Calculated properties

1. RbLiZnF<sub>6</sub> (#149): LAK (remark: doubtful: the average over energy may be far from the value at the Fermi level itself, and can even change the other way) density of states within about 0.2 eV of the Fermi level 1.130 states/eV per atom
2. MgBiSbF8 (Cm): TM calculated smallest direct gap 4.682 eV